| compound | system | functional | result |
|---|---|---|---|
| fluorinated anatase TiO2(101), with 10.3 F per nm² | top Ti atom (originally bonded to 4 O and 2 F) carrying 3 HCOO (the surface has 3 F fewer), 1.16 nm² cell | r²SCAN+rVV10 | Bader atomic charge of Ti 2.35 e; total Bader charge on the ligands -1.65 e; outward displacement of the Ti atom 0.72 angstrom; shortest Ti–surface bond length 1.94 angstrom; no. of Ti-surface bonds left 3 |
| MgAl$_2$O$_4$ spinel | titanium atom occupying a magnesium lattice site | DFT-r2SCAN | net atomic charge of Ti from Bader analysis, defect charge state +2 2.29 e; net atomic charge of Ti from Bader analysis, defect charge state +1 1.99 e; net atomic charge of Ti from Bader analysis, defect charge state 0 1.53 e |